In2GaAlAs2P2 in P1, V(Al)[0] (next to 4 P), 32-atom supercell by GGA-PBEsol -> mean outward relaxation of the nearest neighbours around the defect -0.112 angstrom, largest displacement magnitude among host-lattice atoms 0.338 angstrom
CuCrS2 in R3m, Cu(S)[0] (4-fold site), 28-atom supercell by GGA-PBEsol -> mean outward relaxation of the nearest neighbours around the defect 0.084 angstrom, largest displacement magnitude among host-lattice atoms 0.180 angstrom
Ge2SiN4 in Cc, neutral Si vacancy, 28-atom cell by GGA-PBEsol -> mean outward relaxation of the nearest neighbours around the defect 0.125 angstrom, largest displacement magnitude among host-lattice atoms 0.238 angstrom
ZrTiN2 in R-3m, V(Ti)[0], 32-atom supercell by GGA-PBE -> mean outward relaxation of the nearest neighbours around the defect 0.096 angstrom, largest displacement magnitude among host-lattice atoms 0.109 angstrom
WMoP3As in Cm, V(W)[0], 36-atom supercell by GGA-PBE -> mean outward relaxation of the nearest neighbours around the defect -0.035 angstrom, largest displacement magnitude among host-lattice atoms 0.250 angstrom
α-Ga4GeO8 in C2/m, V(Ga)[0] (6-fold site), 26-atom supercell by GGA-PBEsol -> mean outward relaxation of the nearest neighbours around the defect 0.147 angstrom, largest displacement magnitude among host-lattice atoms 0.304 angstrom
MgZnSSe in P3m1, neutral Se-on-S antisite (site 3 of 3), 48-atom cell by GGA-PBEsol -> mean outward relaxation of the nearest neighbours around the defect 0.080 angstrom, largest displacement magnitude among host-lattice atoms 0.088 angstrom
L12 Pd3Sn in Pm-3m, V(Pd)[0], 32-atom supercell by GGA-PBE -> mean outward relaxation of the nearest neighbours around the defect -0.035 angstrom, largest displacement magnitude among host-lattice atoms 0.043 angstrom